Computed values

In-Ga-O in the amorphous phase (In:Ga at. ratio 2:1), In atom (bonded to 6 O at 2.12 to 2.57 Å), defect-free, quenched sample 4 by r2SCAN (remark: such values missed their lab check, which had only other elements; a learned potential made the glass) => quadrupole coupling C_Q of ¹¹⁵In 188 MHz, field-gradient asymmetry η 0.79
amorphous 3:2:1 indium-gallium-zinc oxide, In atom (bonded to 6 O at 2.12 to 2.26 Å), defect-free, quenched sample 4 by HSE06 on r2SCAN geometries (remark: such values missed their lab check, which had only other elements; a learned potential made the glass) => quadrupole coupling C_Q of ¹¹⁵In 208 MHz
In-Zn-O in the amorphous phase (In:Zn at. ratio 1:1), In atom (bonded to 6 O; 3.56 Å from the defect) at an O vacancy holding two H (charge +2; as one H on metal and a hydroxyl; the missing O was bonded to 3 In and 1 Zn; nearest metals Zn at 1.8 Å, In at 2.2 Å, In at 2.3 Å, In at 2.8 Å and In at 3.0 Å) by LAK on r2SCAN geometries (remark: such values missed their lab check, which had only other elements; a learned potential made the glass) => quadrupole coupling C_Q of ¹¹⁵In 233 MHz
In-Ga-O in the amorphous phase (In:Ga at. ratio 3:1), In atom (bonded to 6 O at 2.09 to 2.43 Å), defect-free, quenched sample 7 by HSE06 on r2SCAN geometries (remark: such values missed their lab check, which had only other elements; a learned potential made the glass) => quadrupole coupling C_Q of ¹¹⁵In -243 MHz
amorphous In-Ga-Zn oxide (In:Ga:Zn = 10:1:1), In atom (bonded to 5 O at 2.08 to 2.19 Å), defect-free, quenched sample 5 by r2SCAN (remark: such values missed their lab check, which had only other elements; a learned potential made the glass) => quadrupole coupling C_Q of ¹¹⁵In 230 MHz, field-gradient asymmetry η 0.56
non-crystalline In2O3, In atom (bonded to 5 O; to 7 O without the defect; 2.32 Å from the defect) at an O vacancy (charge 0; the missing O was bonded to 4 In; nearest metals In at 2.0 Å, In at 2.1 Å, In at 2.3 Å, In at 2.8 Å and In at 3.4 Å) by r2SCAN (remark: such values missed their lab check, which had only other elements; a learned potential made the glass; the structure isn't a minimum in HSE06; it may ionize in a larger cell) => quadrupole coupling C_Q of ¹¹⁵In -211 MHz, field-gradient asymmetry η 0.48
amorphous 4:1:1 indium-gallium-zinc oxide, In atom (bonded to 5 O at 2.06 to 2.31 Å) (the lower in coupling of 2 such), defect-free, quenched sample 5 by HSE06 on r2SCAN geometries (remark: such values missed their lab check, which had only other elements; a learned potential made the glass) => quadrupole coupling C_Q of ¹¹⁵In -238 MHz
amorphous 3:1:1 indium-gallium-zinc oxide, In atom (bonded to 6 O; 3.50 Å from the defect) at interstitial H (charge +1; as a hydroxyl; nearest metals In at 2.5 Å, Ga at 2.6 Å, Zn at 2.6 Å, In at 2.6 Å and In at 2.7 Å) by r2SCAN (remark: such values missed their lab check, which had only other elements; a learned potential made the glass) => quadrupole coupling C_Q of ¹¹⁵In 275 MHz, field-gradient asymmetry η 0.53
In-Ga-O in the amorphous phase (In:Ga at. ratio 1:1), In atom (bonded to 5 O; 3.56 Å from the defect) at an O vacancy (charge +2; the missing O was bonded to 1 In and 2 Ga; nearest metals Ga at 2.1 Å, In at 2.3 Å, Ga at 2.4 Å, Ga at 3.0 Å and In at 3.5 Å) by r2SCAN (remark: such values missed their lab check, which had only other elements; a learned potential made the glass) => quadrupole coupling C_Q of ¹¹⁵In -241 MHz, field-gradient asymmetry η 0.62
In-Zn-O in the amorphous phase (In:Zn at. ratio 2:1), In atom (bonded to 6 O; 3.94 Å from the defect) at interstitial H (charge +1; as a hydroxyl; nearest metals Zn at 2.4 Å, Zn at 2.5 Å, In at 2.6 Å, Zn at 2.6 Å and Zn at 3.0 Å) by HSE06 on r2SCAN geometries (remark: such values missed their lab check, which had only other elements; a learned potential made the glass) => quadrupole coupling C_Q of ¹¹⁵In -243 MHz
In-Zn-O in the amorphous phase (In:Zn at. ratio 5:1), In atom (bonded to 5 O; 2.69 Å from the defect) at interstitial H (charge +1; as a hydroxyl; nearest metals In at 2.5 Å, In at 2.6 Å, In at 2.7 Å, In at 2.8 Å and Zn at 2.9 Å) by HSE06 on r2SCAN geometries (remark: such values missed their lab check, which had only other elements; a learned potential made the glass) => quadrupole coupling C_Q of ¹¹⁵In -293 MHz
non-crystalline InGaZnO4, In atom (with a share of the trapped electrons; neighbours O at 2.10, 2.21, 2.34 and 2.41 Å; nearest metal In at 2.98 Å; 2.09 Å from the defect) at an O vacancy with one H 4.1 Å away (charge -1; as H on metal; the missing O was bonded to 2 Ga and 1 Zn; the metals nearest to the vacant site are In at 2.0 Å, In at 2.1 Å, In at 2.4 Å, Ga at 2.8 Å and Ga at 3.5 Å) by r2SCAN (remark: such values missed their lab check, which had only other elements; a learned potential made the glass; it may ionize in a larger cell; metals trap two of the electrons, and in HSE06 such forms are almost never as stable as charge +1; the sign means little, as η is near 1) => quadrupole coupling C_Q of ¹¹⁵In 396 MHz, field-gradient asymmetry η 0.93
In-Zn-O in the amorphous phase (In:Zn at. ratio 1:2), In atom (bonded to 6 O at 2.08 to 2.59 Å), defect-free, quenched sample 4 by r2SCAN (remark: such values missed their lab check, which had only other elements; a learned potential made the glass) => quadrupole coupling C_Q of ¹¹⁵In -294 MHz, field-gradient asymmetry η 0.76
amorphous 1:2:1 indium-gallium-zinc oxide, In atom (bonded to 5 O; 3.64 Å from the defect) at an O vacancy holding two H (charge +2; as one H on metal and a hydroxyl; the missing O was bonded to 2 Ga and 1 Zn; nearest metals Ga at 1.6 Å, Zn at 2.7 Å, Ga at 2.8 Å, Ga at 2.8 Å and Ga at 3.1 Å) by LAK on r2SCAN geometries (remark: such values missed their lab check, which had only other elements; a learned potential made the glass) => quadrupole coupling C_Q of ¹¹⁵In 133 MHz
amorphous In-Ga-Zn oxide (In:Ga:Zn = 2:1:2), In atom (bonded to 5 O; to 6 O without the defect; 3.95 Å from the defect) at an O vacancy holding one H (charge +1; as H on metal; the missing O was bonded to 2 Ga and 1 Zn; nearest metals Ga at 1.7 Å, Zn at 2.1 Å, Ga at 2.8 Å, Zn at 2.9 Å and In at 3.4 Å) by LAK on r2SCAN geometries (remark: such values missed their lab check, which had only other elements; a learned potential made the glass; includes a lasting rearrangement of the glass) => quadrupole coupling C_Q of ¹¹⁵In 160 MHz
amorphous 3:1:2 indium-gallium-zinc oxide, In atom (bonded to 4 O; to 5 O without the defect; 2.46 Å from the defect) at an O vacancy with one H 3.3 Å away (charge -1; as H on metal; the missing O was bonded to 3 In and 1 Zn; the metals nearest to the vacant site are In at 1.7 Å, In at 2.1 Å, In at 2.5 Å, In at 2.7 Å and Zn at 3.7 Å) by HSE06 on r2SCAN geometries (remark: such values missed their lab check, which had only other elements; a learned potential made the glass; it may ionize in a larger cell; metals trap two of the electrons, and in HSE06 such forms are almost never as stable as charge +1) => quadrupole coupling C_Q of ¹¹⁵In -311 MHz